Crystal	Space group	Theory	Calculated lowest direct band-gap energy E_dir [eV]
MgTiBr6	R-3	GW (G₀W₀@PBE)	2.994
Nb3VS10	Pm	TASK	1.195